Computed values

| formula | case | theory | remark | EIS relative to isolated DB⁰ + H₂(g) + h⁺ at the Si₀.₇₅Ge₀.₂₅ VBM [eV] | E(TS) − E(neutral DB) − E(H₂, gas) − E(hole at Si₀.₇₅Ge₀.₂₅ VBM) [eV] | relative energy of the final state (zero = isolated neutral dangling bond + H₂ gas + hole at EV of Si₀.₇₅Ge₀.₂₅) [eV] |
|---|---|---|---|---|---|---|
| Si•(Si₂O) dangling bond near the SiO₂/Si₀.₇₅Ge₀.₂₅(001) interface with the Si₀.₇₅Ge₀.₂₅ held to the Si in-plane lattice | 0.7 Å into the Si0.75Ge0.25 from interface 2, total charge +1, reaction: Si-H + H in a bond of the channel → bare Si + H2 | HISS | one path at one site in one model; the H2 is bound to the site; the same calculation in HSE06 missed its lab check | -0.46 | 0.90 | -0.01 |